First-principles data

Calculations on an inhibitor layer of (dimethylamino)trimethylsilane (bound by SiMe3(NMe2) → SiC3H9* + C2H6N*, opening a bond of the surface) on SiO2 (amorphous, 4.1 surface F per nm²) (1.45 nm² periodic slab model) with rev-vdW-DF2//r²SCAN+rVV10 (remark: r2SCAN+rVV10 missed its lab check on layers' densities and losses; one more molecule would fit; one patch of a glass that a learned potential made; sensitive to the site; the slab has a lower form; this layer may not form) yield a saturation coverage, until sites run out or further molecules gain over 1.5 eV less than the first of 0.7 molecules per nm².